Computed values

- titanium monosilicide (TiSi) (Pnma), Co dissolved, rich limits set by the pure elements or spontaneous vacancies, ignoring other compounds: RPBE on r²SCAN geometries (remark: not checked against measurements) Q_int (equilibrium, Ti-rich, from the most stable site) 3.69 eV, Q_int (equilibrium, Si-rich, from the most stable site) 2.50 eV
- pentatitanium trisilicide (Ti5Si3) (P6_3/mcm), Cr dissolved, rich limits set by the pure elements or spontaneous vacancies, ignoring other compounds: RPBE on r²SCAN geometries (remark: not checked against measurements; this route is in doubt) Q_int (equilibrium, Ti-rich, from the most stable site) 2.10 eV, Q_int (equilibrium, Si-rich, from the most stable site) 3.30 eV
- cobalt disilicide (CoSi2) (Fm-3m), Nb dissolved, rich limits set by the pure elements or spontaneous vacancies, ignoring other compounds: r2SCAN meta-GGA (remark: not checked against measurements) Q_int (equilibrium, Co-rich, from the most stable site) 2.94 eV, Q_int (equilibrium, Si-rich, from the most stable site) 2.69 eV
- HfB2 (P6/mmm), dissolved Ti, rich limits set by the pure elements or spontaneous vacancies, ignoring other compounds: r2SCAN meta-GGA (remark: not checked against measurements; may not be converged with the cell's size; this route is in doubt) Q_int (equilibrium, Hf-rich, from the most stable site) 13.14 eV, Q_int (equilibrium, B-rich, from the most stable site) 16.35 eV
- tungsten mononitride (WN) (Pm-3m), Mg dissolved, rich limits set by the pure elements or spontaneous vacancies, ignoring other compounds: PBEsol on r²SCAN geometries (remark: not checked against measurements; this route is in doubt) Q_int (equilibrium, W-rich, from the most stable site) 7.74 eV, Q_int (equilibrium, N-rich, from the most stable site) 7.74 eV
- tungsten semicarbide (W2C) (P-31m), Au dissolved, rich limits set by the pure elements or spontaneous vacancies, ignoring other compounds: RPBE on r²SCAN geometries (remark: not checked against measurements) Q_int (equilibrium, W-rich, from the most stable site) 4.80 eV, Q_int (equilibrium, C-rich, from the most stable site) 4.85 eV
- hafnium monocarbide (HfC) (Fm-3m), Sn dissolved, rich limits set by the pure elements or spontaneous vacancies, ignoring other compounds: RPBE on r²SCAN geometries (remark: not checked against measurements) Q_int (equilibrium, Hf-rich, from the most stable site) 8.20 eV, Q_int (equilibrium, C-rich, from the most stable site) 9.32 eV
- IrSi (Pnma), dissolved Sb, rich limits set by the pure elements or spontaneous vacancies, ignoring other compounds: optB86b-vdW on r²SCAN geometries (remark: not checked against measurements) Q_int (equilibrium, Ir-rich, from the most stable site) 5.38 eV, Q_int (equilibrium, Si-rich, from the most stable site) 4.08 eV
- N5 Ta4 (I4/m), In dissolved, rich limits set by the pure elements or spontaneous vacancies, ignoring other compounds: PBEsol on r²SCAN geometries (remark: not checked against measurements; this route is in doubt) Q_int (equilibrium, Ta-rich, from the most stable site) 5.43 eV, Q_int (equilibrium, N-rich, from the most stable site) 7.18 eV
- titanium disilicide (TiSi2) (Cmcm), Ni dissolved, rich limits set by the pure elements or spontaneous vacancies, ignoring other compounds: PBEsol on r²SCAN geometries (remark: not checked against measurements) Q_int (equilibrium, Ti-rich, from the most stable site) 4.79 eV, Q_int (equilibrium, Si-rich, from the most stable site) 3.78 eV
- trinickel silicide (Ni3Si) (Pm-3m), Cd dissolved, rich limits set by the pure elements or spontaneous vacancies, ignoring other compounds: RPBE on r²SCAN geometries (remark: not checked against measurements) Q_int (equilibrium, Ni-rich, from the most stable site) 5.59 eV, Q_int (equilibrium, Si-rich, from the most stable site) 5.03 eV
- molybdenum phosphide (MoP) (P-6m2), Ge dissolved, rich limits set by the pure elements or spontaneous vacancies, ignoring other compounds: PBEsol on r²SCAN geometries (remark: not checked against measurements) Q_int (equilibrium, Mo-rich, from the most stable site) 7.39 eV, Q_int (equilibrium, P-rich, from the most stable site) 5.87 eV